DFT results

* (101)-oriented alpha-cristobalite SiO2 with a silanol number of 4.9 OH/nm2 (all single silanols), reaction O-H* + SiMe4 → O-SiMe3* + CH4 (first ligand exchange), 1.63 nm² cell: r2SCAN+rVV10 energy of the slab's highest occupied state with respect to vacuum after reaction and desorption of any gaseous byproduct -7.39 eV, lowest unoccupied energy level of the product slab with respect to vacuum, without any gaseous by-product -1.37 eV, outward dipole of the supercell after the reaction and removal of any gaseous by-product, minus that of the pre-reaction surface 0.20 e Å